At the DD-r2SCAN level, hydrogen in an interstitial position paired with zirconium incorporated on the hafnium sublattice in monoclinic HfO2 (P21/c) (total spin moment of 0 μB in the +1 charge state and 1 μB in the 0 charge state) (remark: one charge is never the lowest (negative U); the host also self-traps holes; such values missed their lab check) shows a vertical luminescence energy for valence-band hole capture, initial defect charge 0 of 4.60 eV.